{"compound": "monoclinic Ti₃NiPd₃", "space_group": "C2/m", "method": "DFT (r2SCAN)", "Ti–Ni nearest-neighbor distance [Å]": 2.44, "Ni–Pd nearest-neighbor distance [Å]": 2.52, "Ti–Pd nearest-neighbor distance [Å]": 2.57}
{"compound": "RbAgRu2O8", "space_group": "C2/m", "method": "DFT (r2SCAN)", "Ru–O nearest-neighbor distance [Å]": 1.73, "Ag–O nearest-neighbor distance [Å]": 2.18, "Rb–O nearest-neighbor distance [Å]": 2.89}
{"compound": "orthorhombic CsNiScF₆", "space_group": "Imma", "method": "r2SCAN+U", "Ni–F nearest-neighbor distance [Å]": 1.97, "Sc–F nearest-neighbor distance [Å]": 2.00, "Cs–F nearest-neighbor distance [Å]": 3.03}
{"compound": "rhombohedral RbSn₂(AsO₄)₃", "space_group": "R3̄c", "method": "DFT (r2SCAN)", "As–O nearest-neighbor distance [Å]": 1.67, "Sn–O nearest-neighbor distance [Å]": 2.03, "Rb–O nearest-neighbor distance [Å]": 2.91}
{"compound": "tetragonal Ta₃PdAu", "space_group": "I4mm", "method": "DFT (r2SCAN)", "Ta–Pd nearest-neighbor distance [Å]": 2.74, "Ta–Au nearest-neighbor distance [Å]": 2.81, "shortest Ta–Ta distance [Å]": 2.83}
{"compound": "monoclinic SnSbP", "space_group": "C2/m", "method": "r2SCAN+rVV10", "Sb–P nearest-neighbor distance [Å]": 2.56, "Sn–P nearest-neighbor distance [Å]": 2.60}
{"compound": "cubic Sr₂AuSb", "space_group": "Fm3̄m", "method": "r2SCAN+rVV10", "Sr–Au nearest-neighbor distance [Å]": 3.39, "Sr–Sb nearest-neighbor distance [Å]": 3.39}
{"compound": "SrAl12O19", "space_group": "P63mc", "method": "DFT (r2SCAN)", "Al–O nearest-neighbor distance [Å]": 1.76, "Sr–O nearest-neighbor distance [Å]": 2.71}
{"compound": "orthorhombic HfTi₅Ga₆", "space_group": "Immm", "method": "DFT (r2SCAN)", "Ti–Ga nearest-neighbor distance [Å]": 2.76, "shortest Ti–Ti distance [Å]": 2.79, "Hf–Ga nearest-neighbor distance [Å]": 2.84}
{"compound": "monoclinic K₃Ba₂AmO₆", "space_group": "C2/m", "method": "DFT (r2SCAN)", "Am–O nearest-neighbor distance [Å]": 2.17, "Ba–O nearest-neighbor distance [Å]": 2.68, "K–O nearest-neighbor distance [Å]": 2.70}
{"compound": "orthorhombic BaSrPd₂As₄", "space_group": "Amm2", "method": "DFT (r2SCAN)", "Pd–As nearest-neighbor distance [Å]": 2.50, "Sr–As nearest-neighbor distance [Å]": 3.32, "Ba–As nearest-neighbor distance [Å]": 3.38}
{"compound": "cubic Zr₃Cu₃O", "space_group": "Fd3̄m", "method": "DFT (r2SCAN)", "Zr–O nearest-neighbor distance [Å]": 2.25, "shortest Cu–Cu distance [Å]": 2.54}
{"compound": "CuTaF6", "space_group": "C2/m", "method": "r2SCAN+rVV10", "Cu–F nearest-neighbor distance [Å]": 1.90, "Ta–F nearest-neighbor distance [Å]": 1.90}
{"compound": "K3RhO3", "space_group": "P-1", "method": "DFT (r2SCAN)", "Rh–O nearest-neighbor distance [Å]": 1.83, "K–O nearest-neighbor distance [Å]": 2.62}
{"compound": "tetragonal LaAu₄Zn₉", "space_group": "I4/mcm", "method": "DFT (r2SCAN)", "shortest Zn–Zn distance [Å]": 2.53, "Au–Zn nearest-neighbor distance [Å]": 2.57, "La–Au nearest-neighbor distance [Å]": 3.55}
{"compound": "tetragonal CsInSnBr₄", "space_group": "I4mm", "method": "r2SCAN+rVV10", "Sn–Br nearest-neighbor distance [Å]": 2.74, "In–Br nearest-neighbor distance [Å]": 2.88, "Cs–Br nearest-neighbor distance [Å]": 3.45}
{"compound": "tetragonal Mg₂NiAu₄", "space_group": "I4/mmm", "method": "DFT (r2SCAN)", "Mg–Au nearest-neighbor distance [Å]": 2.77, "Ni–Au nearest-neighbor distance [Å]": 2.77}
{"compound": "hexagonal Au₁₀In₃", "space_group": "P6₃/m", "method": "DFT (r2SCAN)", "shortest Au–Au distance [Å]": 2.90, "Au–In nearest-neighbor distance [Å]": 2.92}
{"compound": "tetragonal ScCu₄Zn₄", "space_group": "I4/mmm", "method": "DFT (r2SCAN)", "shortest Cu–Cu distance [Å]": 2.50, "Cu–Zn nearest-neighbor distance [Å]": 2.62, "Sc–Cu nearest-neighbor distance [Å]": 2.70}
{"compound": "SrAgSn2", "space_group": "Cmcm", "method": "DFT (r2SCAN)", "Ag–Sn nearest-neighbor distance [Å]": 2.94, "Sr–Sn nearest-neighbor distance [Å]": 3.33}
{"compound": "Heusler Co₂NbGa", "method": "DFT (r2SCAN)", "Co–Ga nearest-neighbor distance [Å]": 2.57, "Co–Nb nearest-neighbor distance [Å]": 2.57}
{"compound": "orthorhombic Ho₂ZrS₅", "space_group": "Pnma", "method": "DFT (r2SCAN)", "Zr–S nearest-neighbor distance [Å]": 2.52, "Ho–S nearest-neighbor distance [Å]": 2.78}
{"compound": "Ag3Cl5F", "space_group": "P-1", "method": "r2SCAN+rVV10", "Ag–F nearest-neighbor distance [Å]": 2.14, "Ag–Cl nearest-neighbor distance [Å]": 2.43}
{"compound": "monoclinic K₃Sc₂VSe₆", "space_group": "C2/m", "method": "r2SCAN+rVV10", "V–Se nearest-neighbor distance [Å]": 2.63, "Sc–Se nearest-neighbor distance [Å]": 2.72, "K–Se nearest-neighbor distance [Å]": 3.20}
{"compound": "BaPd3Si2", "space_group": "P6/mmm", "method": "DFT (r2SCAN)", "Pd–Si nearest-neighbor distance [Å]": 2.49, "Ba–Si nearest-neighbor distance [Å]": 3.50}
{"compound": "orthorhombic LiPa₂UO₈", "space_group": "F222", "method": "DFT (r2SCAN)", "U–O nearest-neighbor distance [Å]": 2.17, "Pa–O nearest-neighbor distance [Å]": 2.22, "Li–O nearest-neighbor distance [Å]": 2.37}
{"compound": "orthorhombic Ba₂Sr₂La₂Cu₆O₁₃", "space_group": "Fmm2", "method": "DFT (r2SCAN)", "Cu–O nearest-neighbor distance [Å]": 1.79, "La–O nearest-neighbor distance [Å]": 2.47, "Sr–O nearest-neighbor distance [Å]": 2.62, "Ba–O nearest-neighbor distance [Å]": 2.74}
{"compound": "Li2PuO4", "space_group": "Pnma", "method": "DFT (r2SCAN)", "Pu–O nearest-neighbor distance [Å]": 1.87, "Li–O nearest-neighbor distance [Å]": 1.89}
{"compound": "monoclinic RhBiSb", "space_group": "P2₁/c", "method": "DFT (r2SCAN)", "Rh–Sb nearest-neighbor distance [Å]": 2.60, "Rh–Bi nearest-neighbor distance [Å]": 2.77}
{"compound": "Ba5Au4Zn", "space_group": "P4/mmm", "method": "DFT (r2SCAN)", "Ba–Au nearest-neighbor distance [Å]": 3.45, "Ba–Zn nearest-neighbor distance [Å]": 3.51}
{"compound": "trigonal ThSnCl₆", "space_group": "P3̄1c", "method": "r2SCAN+rVV10", "Th–Cl nearest-neighbor distance [Å]": 2.69, "Sn–Cl nearest-neighbor distance [Å]": 2.82}
{"compound": "hexagonal Hf₆AuSb₂", "space_group": "P6̄2m", "method": "DFT (r2SCAN)", "Hf–Au nearest-neighbor distance [Å]": 2.71, "Hf–Sb nearest-neighbor distance [Å]": 2.93}